DFT results

amorphous Si78Mg22 oxynitride with 32% N by r²SCAN (remark: a learned potential made the glass) => formation energy per atom (ΔE_f) -2.238 eV/atom
Si0.42Al0.35Mg0.23O1.595 glass by r²SCAN (remark: a learned potential made the glass) => formation energy per atom (ΔE_f) -2.982 eV/atom
amorphous As27Ge8Se50Te14.9 by r2SCAN+D3 (remark: a learned potential made the glass) => formation energy per atom (ΔE_f) -0.0331 eV/atom